According to PBEsol, a neutral Ni vacancy (site 1 of 4) in Mn2CoPt2Ni11 (Pmmm) (32-atom cell) has an average outward displacement of the defect's nearest neighbors of -0.022 Å and a max. displacement of host atoms of 0.090 Å.

At the HSE06 level, CrFe4Ir (F-43m) shows a DOS within ~0.4 eV of EF of 0.600 states/eV per atom, a spin polarization near the Fermi level of -10.82 % and a highest spin moment of any atom of 3.608 μ_B.

At the HSE06 level, NiRu2Sc3(110) (P4/mmm) (d_slab = 6.7 Å) shows a work function of 4.07 eV.

At the PBEsol level, the (11-20) surface of BaAuSn (P63/mmc) (4.7 Å film) shows a γ_surf of 0.68 J m⁻².